Computed values

DFT (r2SCAN) gives GaCu<sub>6</sub>Au in P-6m2, no. 187 an a-axis length of 5.250 angstrom and a unit cell dimension c of 4.248 angstrom.